crystal & space group & system & functional & result & experimental value \\
\hline
rhombohedral HgZnSeTe & R3m & -1% [0001] uniaxial strain & GGA-PBE & lattice parameter along the a axis 4.416 Å; c-axis length 21.25 Å; crystal density 6.561 g/cm3; average nearest-neighbor distance 2.583 Å; minimum first-shell coordination distance d$_{min}$ of Hg 2.717 Å; longest Hg–X distance (X = first-shell neighbor) 2.835 Å & - \\
trigonal In$_3$GaSe$_3$S & P3m1 & under biaxial strain of +3% in the (0001) plane & PBE+D3(BJ) & lattice parameter along the a axis 4.047 Å; c-axis length 15.92 Å; crystal density 5.025 g/cm3; average nearest-neighbor distance 2.614 Å; minimum first-shell coordination distance d$_{min}$ of In 2.572 Å; longest In–X distance (X = first-shell neighbor) 2.794 Å & - \\
2H-copper gallium oxide & - & under biaxial strain of +1.5% in the (0001) plane & GGA-PBE & lattice parameter along the a axis 3.067 Å; c-axis length 11.50 Å; crystal density 5.860 g/cm3; average nearest-neighbor distance 1.912 Å; minimum first-shell coordination distance d$_{min}$ of O 1.870 Å; longest O–X distance (X = first-shell neighbor) 2.035 Å & unstrained CuGaO2 (R-3m): density = 6.034 g/cm³ (X-ray) \\
monoclinic IrCS$_4$ & P2$_1$/c & -0.75% [100] uniaxial strain & GGA-PBEsol & lattice parameter along the a axis 6.885 Å; b-axis length 5.673 Å; c-axis length 5.712 Å; crystal density 5.274 g/cm3; average nearest-neighbor distance 1.896 Å; minimum first-shell coordination distance d$_{min}$ of C 1.572 Å & - \\